CaF$_{2}$ in Fm$\bar{3}$m, cubic, interstitial boron
functional: HSE
remark: a lower state may be missing; the host's gap may be too narrow; this method missed its lab check
transition level above valence band (-1/-3): 8.84 eV
transition level below conduction band (-1/-3): 0.60 eV

an adatom of Cu on free-standing monolayer 1T-PtSe2
functional: rev-vdW-DF2
remark: such values missed their lab check
transition level above valence band (+1/0): 0.64 eV
transition level below conduction band (+1/0): 0.66 eV
transition level relative to the vacuum level (+1/0): -5.22 eV
transition level above valence band (0/-1): 1.15 eV
transition level below conduction band (0/-1): 0.15 eV
transition level relative to the vacuum level (0/-1): -4.71 eV

Se-for-S substitution in a freestanding 1T-phase SnS$_{2}$ monolayer
functional: dielectric-dependent range-separated hybrid r2SCAN
remark: the defect holds the carrier little better than the perfect sheet does; one charge is never the lowest in HSE06 (negative U); such values missed their lab check
transition level above valence band (+1/0): 0.37 eV
transition level below conduction band (+1/0): 3.22 eV
transition level relative to the vacuum level (+1/0): -7.66 eV

monoclinic HfO$_{2}$ in P2$_{1}$/c, monoclinic, phosphorus at the hafnium position, N↑ − N↓ equivalent to 0 μB at q = +1 and 1 μB at q = 0, higher-lying local minimum at q = +1
functional: r²SCAN
remark: one charge is never the lowest (negative U); this method missed its lab check
transition level above valence band (+1/0): 2.27 eV
transition level below conduction band (+1/0): 2.31 eV

alpha-quartz GeO$_{2}$, interstitial molybdenum
functional: HSE
remark: a lower state may be missing; less sure for a partly filled d or f shell; a charge may not be stable; an unsure finite-size correction; the carriers may be the host's own; the host's gap may be too narrow; this method missed its lab check
transition level above valence band (+6/+5): 0.23 eV
transition level below conduction band (+6/+5): 5.63 eV

hexagonal La$_{2}$O$_{3}$ in P$\bar{3}$m1, trigonal, interstitial platinum
functional: G₀W₀@r2SCAN + r2SCAN relaxation energies
remark: a lower state may be missing; spin-orbit coupling matters here, and is left out; less sure for a partly filled d or f shell; r2SCAN misplaces the host's 4f levels; an unsure finite-size correction; the host's gap may be too narrow; not converged with the cell's size; not checked against measurements
transition level above valence band (+4/+2): 1.49 eV

2H-WSe$_{2}$ in P6$_{3}$/mmc, hexagonal, magnesium at the tungsten position
functional: G₀W₀@r2SCAN + r2SCAN+rVV10 relaxation energies
remark: not converged with the cell's size; not checked against measurements
transition level above valence band (0/-1): 0.34 eV

β-Ga2O3 in C2/m, interstitial H next to interstitial H, in its lowest form at each charge
functional: DD-r2SCAN
remark: the pair may not be bound; not checked against measurements
transition level above valence band (+2/0): 4.54 eV
pressure coefficient of the transition level's height above the valence band (+2/0): 3 meV/GPa
pressure coefficient of the transition level's depth below the conduction band (+2/0): 42 meV/GPa

substitutional Ti on the S site in freestanding 2H-MoS$_{2}$ monolayer
functional: dielectric-dependent range-separated hybrid r2SCAN
remark: such values missed their lab check
transition level above valence band (+1/0): 0.77 eV
transition level below conduction band (+1/0): 1.98 eV
transition level relative to the vacuum level (+1/0): -5.89 eV
transition level above valence band (0/-1): 2.46 eV
transition level below conduction band (0/-1): 0.30 eV
transition level relative to the vacuum level (0/-1): -4.20 eV

adatom of H on free-standing monolayer WS2 (2H) under 2% biaxial compression
functional: HSE
remark: such values missed their lab check
transition level above valence band (0/-1): 2.06 eV
transition level below conduction band (0/-1): 0.49 eV
transition level relative to the vacuum level (0/-1): -3.97 eV

C in Fd-3m, Ni on C's site, in its lowest form at each charge
functional: r²SCAN
remark: the spin is unsure
transition level above valence band (+1/0): 1.09 eV
pressure coefficient of the transition level's height above the valence band (+1/0): 2 meV/GPa
pressure coefficient of the transition level's depth below the conduction band (+1/0): 3 meV/GPa

CO on P's site in free-standing monolayer phosphorene
functional: dielectric-dependent range-separated hybrid r2SCAN
remark: such values missed their lab check
transition level above valence band (0/-1): 1.15 eV
transition level below conduction band (0/-1): 1.00 eV
transition level relative to the vacuum level (0/-1): -4.61 eV